Task: estimate the r²SCAN ΔSCF on HSE06 geometries result for an O atom (bonded to 2 Ga at 1.81 to 1.82 Å with an angle of 112°; 1.8 Å from the defect's centre; 3.9 Å into the amorphous InGaZnO4 from the interface) at a Ga vacancy with added H (charge +1; spin moment 1 μB; 2.8 Å into the amorphous InGaZnO4 from the interface) in a stack of a-SiO2/a-InGaZnO4 stack (remark: atoms' shifts narrowly missed their lab check; one small model of the interface; the mean of any spin-split line; includes a wider rearrangement of the stack).
Answer: defect-induced shift in the O 1s binding energy of the same atom -1.13 eV